* NiSi₂P₃ [Imm2], under uniaxial strain of +1.5% in the [001] direction: vdW-DF-C09 density of electronic states g(E) within roughly 0.2 eV on either side of the Fermi level 0.219 states/eV per atom
* antimony arsenide (SbAs) [Pmma], ordered, space group Pmma, 67% unlike pairs: r2SCAN+D3(BJ) mass density 6.332 g/cm³, mean nearest-neighbour (NN) spacing 2.671 Å [measured: SbAs (allemontite, R-3m): density 6 g/cm³]
* BWO (Bi₂WO₆) [C2/m]: mTASK calculated minimum direct band gap 2.861 eV
* NiRuW₂ [P4/mmm]: r²SCAN K_0 305 GPa
* ZnMg₂GeO₄ [C2/m]: GGA-PBEsol k (193 nm) 1.236
* Al2Hf2O7 [C2/m]: MACE-MPA-0 (machine-learned potential) ΔE_f -3.26 eV/atom
* NbVO5 [P4/nmm], on the lattice of NbPO5: HSE calculated minimum direct band gap 3.209 eV
* VTi₃O₈ [Immm], (100)-plane biaxial strain: -0.75%: PBEsol+DMFT calculated band gap 0.42 eV
* ZrYSbO₆ [P3̄1c]: v2-sregTM (remark: doubtful) orientationally averaged effective hole mass (harmonic average) 1.945 m₀
* WS2, sheet, -0.5% biaxial strain in its plane: Stillinger-Weber (force field) lowest optical phonon frequency at Γ (imaginary shown as negative) 277.1 cm-1
* NbTaN₂ [Pm], ordered, space group Pm, 33% unlike pairs: r²SCAN mass density 10.96 g/cm³, mean nearest-neighbour (NN) spacing 2.082 Å, lattice constant a 9.033 Å, unit cell dimension b 2.912 Å, c-axis lattice parameter 10.44 Å, β angle of the conventional unit cell 90.00 °
* Zn₇Pd [Fm3̄m]: SevenNet-0 (machine-learned potential) lowest optical phonon frequency at Γ (imaginary shown as negative) 53.35 cm-1
* Al₃In₃P₂As₄ [P3m1], (0001)-plane biaxial strain: -1.5%: HSE cell volume per atom 24.1 Å^3/atom
* AlMgY₂ [P4/mmm]: PET-OMat-S (machine-learned potential) ΔE_f -0.28 eV/atom
* Cs2PdS2 [Cmc21]: HSE calculated band gap 2.24 eV
* SrGe₂I₆ [C2/m], (001)-plane biaxial strain: +2%: mBEEF (remark: doubtful) orientationally averaged effective hole mass (harmonic average) 1.006 m₀